## clean silicon (111)-2×2 surface with adatoms, reaction GeCl4(g) → GeCl3* + Cl* (dissociative adsorption; GeCl3 goes to the Si rest atom and Cl to the Si adatom) at an adatom and the nearest rest atom (bare Si and bare Si), simulation box cross-sectional area: 1.54 nm2
r²SCAN+rVV10 results
newly formed Ge–Si bond distance in the final state: 2.39 Å
newly formed Cl–Si bond distance in the final state: 2.06 Å

## reaction Ta((CH3)3CN)(N(CH3)2)2(NH2)* + H* → Ta((CH3)3CN)(N(CH3)2)(NH2)* + HN(CH3)2* on N-terminated ε-TaN(10-11)
harmonic transition-state theory on r²SCAN+rVV10//rev-vdW-DF2 results
remark: the same calculation in rev-vdW-DF2 missed its lab check on barriers
log10 k_fwd (s⁻¹ per site, unit coverages) at 200 °C: -7.9
log10 k_fwd (s⁻¹ per site, unit coverages) at 300 °C: -4.0
log10 k_fwd (s⁻¹ per site, unit coverages) at 400 °C: -1.3